First-principles data

According to GGA-PBEsol, a (1 0 0) slab of PbFCl-type cerium oxychloride (4.0 Å film) has a magnetization M of 0.3 μB/atom.
At the GGA-PBEsol level, Fe3PtNi2 (space group Pmma) shows a magnetization M of 1.6 μB/atom.